Calculated properties

Formula  Symmetry  System  Method  Remark  Result
V2H  C2/m  Cr substituting for V, 1 in 24  PBE  -  lattice constant a 4.414 Å; lattice constant b 2.962 Å; lattice constant c 4.439 Å; mean distance from the doped site to its nearest neighbour 1.756 Å; change in volume per atom -0.369 %
trigonal Ti2HfCN2  P3m1  substitutional niobium impurity at the titanium site (next to 6 N), under +1% of biaxial strain in the (0001) plane, 25% Nb  PBE  -  lattice constant a 3.147 Å; lattice constant c 7.593 Å; mean distance from the doped site to its 6 nearest neighbours 2.225 Å; change in volume per atom 1.113 %
monoclinic RhCo  C2/m  -  PBEsol  -  lattice constant a 9.410 Å; lattice constant b 2.622 Å; lattice constant c 4.461 Å; density 11.04 g/cm³; mean distance to the nearest neighbour 2.529 Å; β of the conventional cell 117.8 °
hexagonal HfNb2Mo3N6  P-6m2  substitutional carbon impurity at the nitrogen site (site 1 of 3), 16.7% C  r2SCAN  -  lattice constant a 2.955 Å; lattice constant c 16.70 Å; mean distance from the doped site to its 6 nearest neighbours 2.181 Å; change in volume per atom 0.314 %
HgCd2SeTe2  I-4m2  -  PBE  -  lattice constant a 4.606 Å; lattice constant c 19.42 Å; density 6.122 g/cm³; mean distance to the nearest neighbour 2.793 Å; shortest distance between two atoms 2.727 Å
orthorhombic WPdSi  Pnma  -  PBE  -  lattice constant a 6.519 Å; lattice constant b 3.640 Å; lattice constant c 7.472 Å; density 11.93 g/cm³; mean distance to the nearest neighbour 2.449 Å; shortest distance between two atoms 2.356 Å
tetragonal ordered Zr0.5Ti0.5O2  I-4m2  under -1% of biaxial strain in the (001) plane  LDA  -  lattice constant a 3.822 Å; lattice constant c 10.17 Å
orthorhombic WMo2  Fmmm  -  PBEsol  -  lattice constant a 3.141 Å; lattice constant b 4.444 Å; lattice constant c 13.31 Å; density 13.43 g/cm³; mean distance to the nearest neighbour 2.715 Å; shortest distance between two atoms 2.712 Å
huntite-type YFe3B4O12  R32  substitutional nitrogen impurity at the oxygen site (site 3 of 3), 8.33% N  PBE  not the ground state  lattice constant a 9.659 Å; lattice constant c 7.619 Å; mean distance from the doped site to its nearest neighbour 1.459 Å; change in volume per atom -0.899 %
monoclinic Hf2P3I3  Pm  -  PBE+D3(BJ)  -  lattice constant a 5.870 Å; lattice constant b 3.805 Å; lattice constant c 9.086 Å; β of the conventional cell 96.84 °
Sc4AlN5  R-3m  O substituting for N (site 3 of 3), 1 in 20  PBEsol  -  lattice constant a 3.104 Å; lattice constant c 37.89 Å; mean distance from the doped site to its 6 nearest neighbours 2.241 Å; change in volume per atom -0.344 %
orthorhombic TiO2 (titanium dioxide)  Pnma  -  PBE  -  lattice constant a 5.979 Å; lattice constant b 3.772 Å; lattice constant c 9.049 Å
monoclinic BiSbSeTe2  P21/m  -  PBE+D3(BJ)  -  lattice constant a 7.386 Å; lattice constant b 4.261 Å; lattice constant c 10.15 Å; density 7.128 g/cm³; mean distance to the nearest neighbour 2.902 Å; β of the conventional cell 104.1 °
monoclinic CaAgZn  C2/m  -  PBEsol  -  lattice constant a 10.54 Å; lattice constant b 4.550 Å; lattice constant c 7.183 Å; density 5.606 g/cm³; mean distance to the nearest neighbour 2.774 Å; β of the conventional cell 132.8 °
trigonal PtHgIn  P3m1  -  PBEsol  -  lattice constant a 4.517 Å; lattice constant c 10.97 Å
monoclinic NbMoPt4Si6  Pm  substitutional palladium impurity at the platinum site (site 3 of 4), 1 in 8  PBEsol  -  lattice constant a 5.475 Å; lattice constant b 3.522 Å; lattice constant c 9.193 Å; mean distance from the doped site to its 5 nearest neighbours 2.472 Å; change in volume per atom -0.124 %
In3AsSb2  P3m1  Mg substituting for In (next to 1 As and 3 Sb), 1 in 12  PBEsol  -  lattice constant a 4.464 Å; lattice constant c 11.10 Å; mean distance from the doped site to its 4 nearest neighbours 2.712 Å; change in volume per atom -0.742 %
Hf2Si3C5  P3m1  -  PBEsol  -  lattice constant a 3.255 Å; lattice constant c 13.62 Å
MnSe  C2/m  Sb substituting for Se, under +2% of biaxial strain in the (11-20) plane, 1 in 18  PBEsol  -  lattice constant a 6.596 Å; lattice constant b 3.698 Å; lattice constant c 3.813 Å; mean distance from the doped site to its 6 nearest neighbours 2.751 Å; change in volume per atom 0.111 %
trigonal CoAg3Al6  P3m1  substitutional germanium impurity at the aluminum site (next to 1 Co), 1 in 18  PBE  -  lattice constant a 4.314 Å; lattice constant c 10.52 Å; mean distance from the doped site to its nearest neighbour 2.360 Å; change in volume per atom 0.837 %
rhombohedral HfSiC2  R3m  substitutional aluminum impurity at the silicon site, 1 in 7  PBEsol  -  lattice constant a 3.312 Å; lattice constant c 16.66 Å; mean distance from the doped site to its 4 nearest neighbours 2.107 Å; change in volume per atom 1.016 %
hexagonal ordered FeSn0.5Ge0.5  P-6m2  -  PBEsol  -  lattice constant a 4.991 Å; lattice constant c 8.701 Å
trigonal CsRbPb2Sn2O7  P3  -  PBEsol  -  lattice constant a 6.171 Å; lattice constant c 8.696 Å
orthorhombic TiSiO4 (titanium orthosilicate)  Cmmm  substitutional fluorine impurity at the oxygen site (next to 1 Si and 2 Ti), 25% F  PBEsol  -  lattice constant a 6.864 Å; lattice constant b 6.301 Å; lattice constant c 2.659 Å; mean distance from the doped site to its 3 nearest neighbours 2.096 Å
hexagonal BaAg5  P6/mmm  substitutional zinc impurity at the silver site (6-fold site), under -0.8% of biaxial strain in the (0001) plane, 6.67% Zn  PBEsol  -  lattice constant a 5.687 Å; lattice constant c 4.557 Å; mean distance from the doped site to its 6 nearest neighbours 2.761 Å; change in volume per atom -1.181 %
YSc2Al2N5  R3m  C substituting for N (site 5 of 5), 6.67% C  PBE  -  lattice constant a 3.151 Å; lattice constant c 38.35 Å; mean distance from the doped site to its 6 nearest neighbours 2.321 Å; change in volume per atom 0.752 %
monoclinic IrPtSi2  P21/m  -  PBEsol  -  lattice constant a 5.419 Å; lattice constant b 3.548 Å; lattice constant c 6.031 Å; density 12.70 g/cm³; mean distance to the nearest neighbour 2.405 Å; β of the conventional cell 90.65 °
rhombohedral IrSeTe  R3  -  PBE  -  lattice constant a 8.935 Å; lattice constant c 10.97 Å
trigonal InGa3Al2N6  P3m1  -  PBE  -  lattice constant a 3.242 Å; lattice constant c 15.90 Å
FeAs2  Pnnm  P substituting for As, 12.5% P  PBE  -  lattice constant a 5.272 Å; lattice constant b 5.960 Å; lattice constant c 2.873 Å; mean distance from the doped site to its 4 nearest neighbours 2.337 Å; change in volume per atom -2.113 %
Bi4S3Te3  -  As substituting for S (3-fold site) in a sheet, 1 in 6  PBE  -  lattice constant a 4.230 Å; lattice constant b 7.378 Å; height between the outermost atoms 7.383 Å; mean distance from the doped site to its 3 nearest neighbours 2.844 Å; change in area per atom -0.011 %
trigonal HgZnSSe  P3m1  substitutional chlorine impurity at the selenium site, 1 in 9  PBEsol  -  lattice constant a 4.078 Å; lattice constant c 6.759 Å; mean distance from the doped site to its 4 nearest neighbours 2.775 Å; change in volume per atom 1.865 %